Computed values

rhombohedral Sc4Se3S in R-3m, #166 was studied in r2SCAN, at 300 K with vibrations, where its equilibrium volume at 300 K (r2SCAN + phonons) equals 19.98 A^3/atom.
Within r2SCAN+U, Mn3Cr3O8 in C2/m is found to have a formation energy from the elements of -2.26 eV/atom.
rhombohedral LiNiSn2 in R3m, #160 was studied in DFT (r2SCAN), where its volume per atom equals 19.6 A^3/atom.
Within ensemble Monte Carlo (on r2SCAN's valleys corrected by HSE06, with an input set by hand), orthorhombic Ag2GeSeS2 in Cmc21, #36 (bands: hse06, direction: fastest, kelvin: 300, field: 100, length: 50, alpha: 1.01) (remark: with an input chosen by hand) is found to have a transient electron drift velocity averaged over the initial 50 nm at 100 kV/cm of 3.50 10⁷ cm/s and a longitudinal electron mobility (∥ E, Monte Carlo) of 1100 cm2/V·s.
In experiments on AgGaS2 (I-42d), the density is 4.72 g/cm³ (chalcopyrite, X-ray). chalcopyrite silver gallium disulfide in I-42d, #122 was studied in r2SCAN+rVV10, where its ρ_calc equals 4.73 g cm⁻³, its ΔE vs. competing phases equals -61 meV atom⁻¹ and its cohesive energy per atom equals 3.71 eV/atom.
Within DFT (r2SCAN), cubic CaTm2O4 in Fd-3m, #227 is found to have a lattice thermal conductivity along the a axis at 600 K from the Boltzmann transport equation with r2SCAN of 7.19 W m-1 K-1, a r2SCAN lattice thermal conductivity κL in the b direction at 600 K from the phonon Boltzmann equation of 7.19 W m-1 K-1, a phonon thermal conductivity along the c axis at 600 K from r2SCAN Boltzmann transport calculations of 7.19 W m-1 K-1, a phonon mean free path at 50% cumulative lattice thermal conductivity at 600 K (BTE, r2SCAN) of 73.3 nm, a lattice contribution to the thermal conductivity at 600 K (directional average, single isotope per element, r2SCAN + BTE) of 7.20 W m-1 K-1 and a four-phonon scattering rate of heat-carrying phonons normalized to their total rate at 600 K (Boltzmann equation, r2SCAN functional) of 7.0 %.
Within DFT-PBEsol, tetragonal Ta3Cu2 in I4/mmm, #139 is found to have a resistivity of a square wire of width 8 nm at 300 K, including spin-orbit coupling of 28.4 μΩ·cm.
Within Boltzmann equation in r2SCAN, with Er's mass set to 45, hexagonal ErInO3 (temperature: 300, mass of: Er, mass: 45.0) is found to have an average lattice thermal conductivity at 300 K (BTE, r2SCAN) with the atomic mass of one element changed of 12.46 W m-1 K-1, a phonon thermal conductivity κph in the highest-κ direction at 300 K, from the Boltzmann equation with r2SCAN and a modified mass for one element of 12.72 W m-1 K-1, a smallest principal component of the lattice thermal conductivity tensor at 300 K from the Boltzmann transport equation with r²SCAN and a modified mass for one element of 12.33 W m-1 K-1, a lattice thermal conductivity anisotropy κ_max/κ_min at 300 K with one element's mass changed (BTE, r2SCAN) of 1.03, a direction-averaged κL at 300 K without isotope scattering (r2SCAN phonon BTE, modified atomic mass for one element) of 12.48 W m-1 K-1 and an average phonon linewidth-to-frequency ratio at 300 K from the r2SCAN Boltzmann transport equation with the mass of one element modified of 1.52 %.
Within hybrid DFT (HSE06), Mg2HgCdS4 in I-42m (temperature: 300) is found to have a κL,c (300 K, BTE, HSE06) of 2.94 W m-1 K-1.
Experiment gives CaO (cubic, Fm-3m) a formation enthalpy of -635.5 kJ/mol (293 K). hexagonal burnt lime in P63/mmc, #194 was studied in r2SCAN+rVV10, where its formation energy from the elements equals -3.16 eV/atom.
tetragonal AgMg2GaS4 in I-42m, #121 was studied in hybrid DFT (HSE06), where its lattice thermal conductivity along the most conductive direction at 300 K from the Boltzmann transport equation with HSE06 equals 3.87 W m-1 K-1.
A (110) slab of orthorhombic MgVO3 in Cmcm, #63 was studied in DFT (r2SCAN), where its surface energy σ equals 1.00 J/m².
Within hybrid DFT (HSE06), orthorhombic ThRu2P2 in Pnma, #62 (temperature: 300) is found to have a κL,c (300 K, BTE, HSE06) of 8.96 W m-1 K-1.
Within hybrid DFT (HSE06), monoclinic NaP4N7 in C2/c, #15 is found to have a formation energy from the elements of -0.53 eV/atom.
Within DFT (r2SCAN), orthorhombic BeSiN2 in Pna21 (temperature: 300) is found to have a phonon thermal conductivity along the c axis at 300 K from r2SCAN Boltzmann transport calculations of 147.63 W m-1 K-1.
Within an optimally tuned hybrid with spin-orbit coupling, MgZnS2 in P-4m2 is found to have a calculated band gap Eg of 4.75 eV.
Within DFT (r2SCAN), monoclinic Zr4Zn2O in C2/m, #12 is found to have a r2SCAN superconducting gap anisotropy on the Fermi surface of 47 %, a clean-limit coherence length (r2SCAN) of 37 nm, a λL (clean limit, r2SCAN) of 73 nm, a λ⟨ω²⟩ (r2SCAN) of 275 meV², an ω_log (r2SCAN) of 14.5 meV and a pair-breaking current density in the absence of defects of 51 MA/cm².
Within r2SCAN+U, tetragonal manganese(II) tantalate in P42/mnm, #136 is found to have a shear modulus μ of 89 GPa and a Young modulus of 231 GPa.
Within r2SCAN0, monoclinic Sr2Si3O8 in P21/c, #14 is found to have a volume per atom of 14.0 A^3/atom.
Within DFT (r2SCAN), orthorhombic Sc2HgN in Cmcm, #63 is found to have a formation energy from the elements of -1.29 eV/atom.
Pb2Te3 in C2/c was studied in strained cells' stresses (r2SCAN+rVV10), where its longitudinal modulus used as AMSET input equals 49 GPa.
Within DFT (r2SCAN), a (010) slab of triclinic Hf3SnO8 in P1, #1 is found to have a surface energy σ of 1.49 J/m².
A (011) slab of orthorhombic calcium gallium sulfide in Cccm, #66 was studied in DFT (r2SCAN), where its surface energy σ equals 0.25 J/m².
Y2PdSb2 in R3m was studied in DFT (r2SCAN), where its bulk modulus K equals 78 GPa.
Within r2SCANh, LuMoO4 in P2/c is found to have a calculated Eg^dir of 1.43 eV, a calculated band gap in the presence of spin-orbit coupling of 1.26 eV, a ρ_calc of 7.99 g cm⁻³ and a ΔE vs. competing phases of -9 meV atom⁻¹.
La4Ga2O9 in P21/c was studied in DFT (r2SCAN), where its net magnetization equals 0.00 μ_B/atom.
Within r2SCAN+DMFT at 600 K with a fixed double counting, HoFeRu in Imma is found to have a sensitivity of the electrical resistivity to a factor-of-ten decrease in the assumed scattering rate of 19 % and a paramagnetic-state electron thermal conductivity at 600 K from dynamical mean-field theory of 15.4 W m-1 K-1.
In the lab, Y2Ge2O7 (P43212) shows a refractive index of 1.84. Within r2SCAN, of the electrons alone, at long wavelengths, Y2Ge2O7 in P43212 is found to have a birefringence of 0.013 and a refractive index of 1.868.
Within DFT (r2SCAN), a (112) slab of orthorhombic Mg3Zn2Ga3 in Pmmm, #47 is found to have a vacuum work function of 3.91 eV.
monoclinic potassium tetrachromate in Pc, #7 was studied in DFT (r2SCAN), where its formation energy from the elements equals -1.87 eV/atom.
Within hybrid DFT (HSE06), cubic barium polonide in Fm-3m, #225 is found to have a calculated Eg^dir of 2.54 eV.
In experiments on BaCuTeF (P4/nmm), the band gap is 2.3 eV (298 K, bulk sample). tetragonal BaCuTeF in P4/nmm, #129 was studied in hybrid DFT (HSE06), where its calculated Eg^dir equals 1.94 eV.